Simulation summary

Calculations on the (11-20) face of wurtzite manganese telluride (space group P6_3mc, hexagonal) (4.4 Å slab) with PBEsol (remark: not the ground state) yield an electron affinity of 4.36 eV.
With r2SCAN+SOC, we obtain for a neutral Si-on-Rh antisite defect in Rh2TiSi (space group I4/mmm, tetragonal) (cell size N_atoms = 32) a density of states within about 0.4 eV of the Fermi level of 0.486 states/eV per atom.